Calculated properties

DFT (r2SCAN) run on molybdenum hemicarbide (Pbcn, no. 60), ζ-Fe2N-type structure, axes a < c < b, in shear on (010) along [100], other stresses relaxed finished: bond distance r_Mo–C (bond with the largest elongation, shear strain 0%) = 2.104 Å, bond distance r_Mo–C (bond with the largest elongation, shear strain 1.4%) = 2.114 Å, bond distance r_Mo–C (bond with the largest elongation, shear strain 3.5%) = 2.131 Å, bond distance r_Mo–C (bond with the largest elongation, shear strain 7%) = 2.163 Å, bond distance r_Mo–C (bond with the largest elongation, shear strain 10.5%) = 2.198 Å, bond distance r_Mo–C (bond with the largest elongation, shear strain 14%) = 2.236 Å